DFT results

* LiBa$_4$AsSe$_3$ (P6$_3$/mmc, #194): DFT-r2SCAN E$_{form}$ -1.99 eV/atom
* Li$_6$Si$_2$O$_7$ (P$\bar{4}$2$_1$m, #113): r2SCAN+rVV10 G 62 GPa, Young's modulus (Y) 151 GPa
* AgCo$_2$SeCl$_3$ (P222$_1$, #17): DFT-r2SCAN V/N 25.7 Å³/atom
* FeReN$_2$ (P$\bar{6}$m2, #187): DFT-r2SCAN energy lowering from the most stable collinear to a non-collinear spin structure 0.0 meV per magnetic atom, non-collinear energy gain ΔE at fixed cell and atomic positions 0.0 meV per magnetic atom, stabilisation energy of non-coplanar magnetic order with respect to the lowest-energy planar or collinear order 0.0 meV per magnetic atom, E(trial's own order) − E(lowest order found, collinear or not) 0.0 meV per magnetic atom, net magnetic moment per magnetic atom with unconstrained spin directions 3.18 μB, magnetisation with non-collinear order allowed 0.85 T
* (P$_3$N$_3$Br$_6$)(Br$_2$) (P1, #1): r2SCAN+D4 E$_{form}$ -0.32 eV/atom
* tetragonal Cs2OsI6 (No. 139): DFT-r2SCAN largest site-resolved magnetic moment 1.35 μB, J$_s$ 0.00 T
* Ba$_2$Pb(BO$_3$)$_2$ (C2/m, #12): AFQMC on cohesion (against r2SCAN) cohesive energy correction ΔE$_{coh}$ from AFQMC -0.02 eV/atom
* Ba$_2$CuIrO$_6$ (I4/mmm, #139): DFT-r2SCAN magnetic moment per atom 0.00 μB/atom